DFT results

DFT-PBEsol gives a (110)-oriented surface of RhLaBa2O6 [Fm-3m, cubic] (thickness t = 6.0 Å) a specific surface energy of 1.0 J/m².
hybrid DFT (HSE06) predicts that a (110)-oriented surface of NiPdPtMo [P4mm, tetragonal] (thickness t = 3.8 Å) (remark: doubtful: it includes the strain energy of another functional's geometry) has a specific surface energy of 2.2 J/m².
DFT-PBEsol predicts that a (110)-oriented surface of Al4Cu [I4/mmm, tetragonal] (thickness t = 8.0 Å) has a specific surface energy of 1.2 J/m².
DFT-PBEsol predicts that a (110)-oriented surface of RuTi3 [P4/mmm, tetragonal] (thickness t = 6.4 Å) has a specific surface energy of 2.2 J/m².
r2SCAN+SOC predicts that a (010)-oriented surface of RhIrLa2Mg4 [Amm2, orthorhombic] (thickness t = 6.2 Å) (remark: doubtful: it includes the strain energy of another functional's geometry) has a specific surface energy of 1.0 J/m².
DFT-PBEsol predicts that the (11-20) surface of Mn2Rh3Ge [P-3m1] (6.4 Å film) has a specific surface energy of 2.0 J/m².
r2SCAN+rVV10 gives the (10-10) surface of Sr2Mg6Sn3 [P-62m] (7.5 Å film) (remark: doubtful: it includes the strain energy of another functional's geometry) a specific surface energy of 0.7 J/m².
HSE12s gives the (001) surface of Ra2GeO4 [I4/mmm] (13.3 Å film) (remark: doubtful: it includes the strain energy of another functional's geometry) a specific surface energy of 0.2 J/m².
HSEsol predicts that a (010)-oriented surface of ordered PbS0.2Se0.4Te0.4 [C2/m, monoclinic] (thickness t = 8.8 Å) (remark: doubtful: it includes the strain energy of another functional's geometry) has a specific surface energy of 0.3 J/m².
DFT (r2SCAN) gives the (110) surface of KFe2Se3 [Cmcm] (6.9 Å film) (remark: doubtful: it includes the strain energy of another functional's geometry) a specific surface energy of 0.1 J/m².
HSE12 gives a (001)-oriented surface of Ir2Cr [Cmcm, orthorhombic] (thickness t = 8.5 Å) (remark: doubtful: it includes the strain energy of another functional's geometry) a specific surface energy of 2.9 J/m².
hybrid DFT (HSE06) predicts that a (001)-oriented surface of NbSrO3 [Pnma, orthorhombic] (thickness t = 5.7 Å) (remark: doubtful: it includes the strain energy of another functional's geometry) has a specific surface energy of 1.2 J/m².
AM05 gives a (100)-oriented surface of Al2Nb3 [P4/mbm, tetragonal] (thickness t = 10.4 Å) (remark: doubtful: it includes the strain energy of another functional's geometry) a specific surface energy of 2.7 J/m².
DFT-PBEsol gives a (10-10)-oriented surface of Al5Ga [P-3m1, trigonal] (thickness t = 4.9 Å) a specific surface energy of 1.0 J/m².
OFR2 gives a (100)-oriented surface of PdIrGe2 [Pmn2_1, orthorhombic] (thickness t = 7.3 Å) (remark: doubtful: it includes the strain energy of another functional's geometry) a specific surface energy of 1.6 J/m².
HSE12s+SOC gives a (010)-oriented surface of TaYN2 [Pnma, orthorhombic] (thickness t = 4.8 Å) (remark: doubtful: it includes the strain energy of another functional's geometry) a specific surface energy of 2.1 J/m².
DFT (r2SCAN) gives a (11-20)-oriented surface of Al2GaNi4Y [R-3m, rhombohedral] (thickness t = 6.0 Å) a specific surface energy of 1.7 J/m².
DFT (r2SCAN) gives a (11-20)-oriented surface of ordered LiBaP0.5Sb0.5 [P-6m2, hexagonal] (thickness t = 7.0 Å) a specific surface energy of 0.7 J/m².
hybrid DFT (HSE06) gives a (010)-oriented surface of Hf4CN [Cmmm, orthorhombic] (thickness t = 15.1 Å) (remark: doubtful: it includes the strain energy of another functional's geometry) a specific surface energy of 2.3 J/m².
PET-OMat-S (machine-learned potential) predicts that a (100)-oriented surface of ZrNi2Ge2 [P4/nmm, tetragonal] (thickness t = 5.7 Å) has a specific surface energy of 1.4 J/m².
DFT (LDA) predicts that a (110)-oriented surface of Sc4GeTe4 [C2/m, monoclinic] (thickness t = 7.6 Å) (remark: doubtful: it includes the strain energy of another functional's geometry) has a specific surface energy of 1.1 J/m².
SG4 gives a (101)-oriented surface of Ga2V6C [I4/mmm, tetragonal] (thickness t = 4.4 Å) (remark: doubtful: it includes the strain energy of another functional's geometry) a specific surface energy of 2.5 J/m².
MACE-MPA-0+D3(BJ) (machine-learned potential) predicts that a (101)-oriented surface of CuScOS [P4/nmm, tetragonal] (thickness t = 6.6 Å) has a specific surface energy of 0.9 J/m².
SCAN+rVV10 predicts that a (010)-oriented surface of ordered BaSe0.5Te0.5 [Pmmn, orthorhombic] (thickness t = 16.9 Å) (remark: doubtful: it includes the strain energy of another functional's geometry) has a specific surface energy of 0.4 J/m².
DFT-PBEsol predicts that a (311)-oriented surface of Cu3Au-type Ir3Ti (thickness t = 6.9 Å) has a specific surface energy of 3.4 J/m².
DFT (r2SCAN) predicts that the (11-20) surface of CaNbO3 [R3c] (8.3 Å film) has a specific surface energy of 1.3 J/m².
WC predicts that a (110)-oriented surface of ZrYN2 [P4/mmm, tetragonal] (thickness t = 9.4 Å) (remark: doubtful: it includes the strain energy of another functional's geometry) has a specific surface energy of 1.3 J/m².
HISS gives a (001)-oriented surface of pyrite-type GeN2 (thickness t = 7.0 Å) (remark: doubtful: it includes the strain energy of another functional's geometry) a specific surface energy of 2.0 J/m².
rVV10 gives a (010)-oriented surface of ordered MgS0.2Se0.8 [Immm, orthorhombic] (thickness t = 8.1 Å) (remark: doubtful: it includes the strain energy of another functional's geometry) a specific surface energy of 0.5 J/m².
r2SCAN+SOC predicts that a (001)-oriented surface of IrPTe [Pbca, orthorhombic] (thickness t = 12.2 Å) (remark: doubtful: it includes the strain energy of another functional's geometry) has a specific surface energy of 0.7 J/m².
HSEsol gives a (101)-oriented surface of IrRu2Si3 [P4/mmm, tetragonal] (thickness t = 11.2 Å) (remark: doubtful: it includes the strain energy of another functional's geometry) a specific surface energy of 2.0 J/m².
DFT-PBEsol gives the (010) surface of Sr2GaSbP [P21/m] (8.8 Å film) a specific surface energy of 0.6 J/m².